Calculated properties

r²SCAN+rVV10 predicts that the reaction Si-N + CH3OH → Si-OCH3 + H-N of one molecule with one Si-N bond in Si<sub>2</sub>N<sub>2</sub>O in non-crystalline form (at one 1.73 Å bond picked for a low transition state, with the attacked Si bonded to 1 O and 3 N, and the leaving N to 3 Si at angles of 93° and 156° to the bond, in the product) (remark: a learned potential made the glass; the attacked bond doesn't fully break) has a Bader charge of the attacked Si of 3.14 e, a Bader charge of the leaving N of -2.03 e, a Bader charge of the molecule's O of -1.43 e and a Bader charge of the transferred H of 0.47 e.

r²SCAN+rVV10 predicts that the reaction Si-H + CH3OH → Si-OCH3 + H2 of one molecule with one Si-H bond in hydrogenated amorphous silicon carbide (SiC:H) with 42% H (modelled as Si40C44H60) (at one 1.48 Å bond picked as typical, with the attacked Si bonded to 1 H and 3 C, and the leaving H to 1 Si, with the molecule beside it, before it reacts) (remark: the glass is a bond-switching model) has a Bader charge of the attacked Si of 2.72 e, a Bader charge of the leaving H of -0.67 e, a Bader charge of the molecule's O of -1.19 e and a Bader charge of the transferred H of 0.61 e.

r²SCAN+rVV10 predicts that the reaction Si-N + HBr → Si-Br + H-N of one molecule with one Si-N bond in Si<sub>4</sub>O<sub>5</sub>N<sub>2</sub> in non-crystalline form (at one 1.75 Å bond picked for a low transition state, with the attacked Si bonded to 2 O and 2 N, and the leaving N to 3 Si at angles of 115° and 129° to the bond, in the product) (remark: a learned potential made the glass; the attacked bond doesn't fully break) has a Bader charge of the attacked Si of 3.08 e, a Bader charge of the leaving N of -2.03 e, a Bader charge of the molecule's Br of -0.66 e and a Bader charge of the transferred H of 0.47 e.

r²SCAN+rVV10 predicts that the reaction Si-OH + H2S → Si-SH + H2O of one molecule with one Si-OH bond in amorphous SiO2 with one OH group to six Si (modelled as Si36O75H6) (at one 1.61 Å bond picked as typical, with the attacked Si bonded to 4 O, and the leaving O to 1 H and 1 Si at an angle of 120° to the bond, before the molecule comes) (remark: the glass is a bond-switching model) has a Bader charge of the attacked Si of 3.26 e and a Bader charge of the leaving O of -1.46 e.